DFT results

diamond cubic silicon (space group Fd-3m), C(i)-S(Si) pair, in its lowest form at each charge by DD-r²SCAN → minimum principal component of the elastic dipole tensor, charge state +1, Fermi level at the valence band maximum (positive for expansion) -3.9 eV, middle principal elastic dipole moment at charge +1, Fermi level at VBM (sign convention: positive expands the crystal) 1.0 eV, most positive principal value of the elastic dipole tensor for charge state +1, Fermi level pinned at the VBM (positive for an expansive defect) 14.5 eV
beta-Ga2O3 (space group C2/m), Mg on Ga's site next to Sn on Ga's site, in its lowest form at each charge by HSE06 (remark: not checked against measurements) → lowest principal elastic dipole moment at charge 0 (positive sign: defect expands the lattice) 8.7 eV, P2 (q = 0), elastic dipole tensor eigenvalue with P1 ≤ P2 ≤ P3 (positive for expansion) 10.1 eV, largest principal value of the elastic dipole tensor in charge state 0 (positive for lattice expansion) 11.0 eV
rhombohedral lanthanum aluminate (space group R-3c), point defect Li(i), in the lowest form on its migration path by PBEsol (remark: rough, as the host's stress is far from linear; depends on the cell's size; not checked against measurements) → minimum principal component of the elastic dipole tensor, charge state +1, Fermi level at the valence band maximum (positive for expansion) 2.3 eV, middle principal elastic dipole moment at charge +1, Fermi level at VBM (sign convention: positive expands the crystal) 7.1 eV, most positive principal value of the elastic dipole tensor for charge state +1, Fermi level pinned at the VBM (positive for an expansive defect) 18.0 eV
B4 zinc oxide, S(O)-Na(Zn) pair, in its lowest form at each charge by r2SCAN (remark: not checked against measurements) → minimum principal component of the elastic dipole tensor, charge state +3, Fermi level at the valence band maximum (positive for expansion) 23.2 eV, middle principal elastic dipole moment at charge +3, Fermi level at VBM (sign convention: positive expands the crystal) 26.2 eV, most positive principal value of the elastic dipole tensor for charge state +3, Fermi level pinned at the VBM (positive for an expansive defect) 28.4 eV